First-principles data

DFT-r2SCAN gives YNi2SiP (space group I4mm) a density of states within about 0.4 eV of the Fermi level of 0.458 states/eV per atom.
HISS predicts that a Cr_{Mn} center in MnBiAsO5 (space group P-1) (1 in 4) (remark: doubtful) has a computed widest gap near the Fermi level of 3.462 eV.
DFT-HSE06 predicts that Fe substituting for Rh in RhP3 (space group Im-3) (1 in 8) has a substitution energy of 2.1 eV.
SCAN+rVV10 predicts that the (001) surface of YIrO4 (space group P21/c) (7.2 Å film) has an ionization energy of 5.1 eV.
DFT-PBEsol gives Sb substituting for V (site 1 of 2) in Zn2V3O8 (space group C2/m) (1 in 6) a density of states within about 0.4 eV of the Fermi level of 0.315 states/eV per atom, a spin polarisation near the Fermi level of 38.08 %, a net spin moment of the cell of 1.979 μB and a largest spin moment on one atom of 1.053 μB.
DFT-r2SCAN predicts that IrNiCu5 (space group Cm) has a lattice constant a of 8.498 Å, a lattice constant b of 2.546 Å, a lattice constant c of 7.666 Å, a density of 11.43 g/cm³, a mean distance to the nearest neighbour of 2.498 Å and a β of the conventional cell of 95.25 °.
r2SCAN+SOC predicts that the TaNb2Si2(100) surface (space group P4/mbm) (13.4 Å film) has a surface energy of 2.6 J/m².
DFT-HSE06 gives the YScCu2O4(11-20) surface (space group P-3m1) (6.7 Å film) an ionization energy of 4.9 eV.
DFT-r2SCAN gives TiCrMnAl (space group F-43m) (remark: doubtful) a lattice constant a of 6.050 Å, a density of 5.452 g/cm³, a mean distance to the nearest neighbour of 2.620 Å and a shortest distance between two atoms of 2.620 Å.
DFT-PBEsol predicts that Ge2STe (space group R3m) has a formation energy of -0.2 eV per atom.
r2SCAN+D3(BJ) gives a neutral V_{Nb} center in Nb2WS5Se (space group Cm) (36-atom cell, from the pure elements) a formation energy of 6.6 eV.
DFT-HSE06 gives barium chromate (space group I41/a) a lattice constant a of 5.344 Å, a lattice constant c of 13.22 Å, a density of 4.458 g/cm³, a mean distance to the nearest neighbour of 1.825 Å and a mean distance from Ba to its 8 nearest neighbours of 2.798 Å. In the lab, BaCrO4 (orthorhombic, Pnma) shows a density of 4.5 g/cm³ (298 K).
r2SCAN+SOC predicts that ZrW2 (space group P63/mmc) (remark: doubtful: it includes the strain energy of another functional's geometry) has a formation energy of -0.1 eV per atom.
r2SCAN-L gives a neutral V_{Cu} center (4-fold site) in CaCu2P2 (space group P4/nmm) (30-atom cell, from the pure elements) (remark: doubtful: it includes the strain energy of another functional's geometry) a formation energy of 0.8 eV.
HSE12s gives the (100) surface of ScZrTi2P2 (space group I4mm) (3.7 Å film) a computed band gap of 0.0 eV.
DFT-HSE06 gives the (110) surface of Ni4CuAl3 (space group P4/mmm) (4.1 Å film) (remark: doubtful: it includes the strain energy of another functional's geometry) a surface energy of 1.7 J/m².
DFT-r2SCAN predicts that SnS (space group I4/m) has a computed smallest direct gap of 1.756 eV. When SnS (orthorhombic, Pnma) is measured, the smallest direct gap is 1.3 eV (bulk).
DFT-HSE06 predicts that a Pd_{Si} center in chalcopyrite magnesium silicon phosphide (space group I-42d) (1 in 16) has a lattice constant a of 5.741 Å, a lattice constant c of 10.12 Å, a mean distance from the doped site to its 4 nearest neighbours of 2.324 Å and a change in volume per atom of 0.203 %.
DFT-PBEsol gives a neutral Ag_{i} center in Ag3VS3Se (space group R3m) (32-atom cell) a net spin moment of the cell of 1 μB and a largest spin moment on one atom of 0.291 μB.
DFT-r2SCAN gives a slab model of the (001) surface of VMo (about 12 Å thick ({100} on the underlying cubic axes)) a work function of 4.0 eV.
rev-vdW-DF2 gives InGa3TeSe2S (space group Pm) an electron effective mass of 0.10 electron masses.
MGGAC predicts that the (001) surface of ZrIr2 (space group I41/amd) (18.5 Å film) has a work function of 4.7 eV.
DFT-PBEsol predicts that an I_{Se} center in a sheet of InGaSeTe (1 in 9) has a computed widest gap near the Fermi level of 0.509 eV and a computed gap between filled and empty levels of 0.000 eV.
DFT-HSE06 predicts that Cu3TaSSe3 (space group R3m) has a hole mass (harmonic mean over directions) of 0.586 m_e.